Calculated properties

| Crystal | Space group | Case | Functional | Computed bandgap energy [eV] |
|---|---|---|---|---|
| BaCaAs2 | P-6m2, #187 | +2% uniaxial strain along [1-100], other dimensions held | DFT-HSE06 | 0.5 |
| PtNO2F6 | Cmmm, #65 | - | r²SCAN+D3(BJ) | 0.0 |
| MgZn4SSe4 | I-4m2, #119 | - | MS1 | 2.1 |
| LiCdPO4 | I-4, #82 | - | optB88-vdW | 3.1 |
| RbCdBiF6 | P312, #149 | on the lattice of RbHgBiF6 | DFT (LDA) | 4.3 |
| Zr3Ti6CN2 | C2/m, #12 | +2.4% biaxial strain in the (001) plane | DFT (LDA) | 0.0 |
| Mg2CdN2 | I4/mmm, #139 | - | r²SCAN-L | 0.0 |
| GeSiO3 | R-3, #148 | - | DFT-HSE06 | 4.5 |